When oxygen vacancy (V_O) in the vicinity of the SiO2/Si(110) interface (2.6 Å into the amorphous SiO2 from interface 1, total charge 0, reaction: Si-Si + a free H atom → Si• + H-Si, or a bridge of H) is calculated with r²SCAN+rVV10 (remark: one path at one site in one model; not checked against measurements), the reaction energy (final less initial state) is -1.13 eV.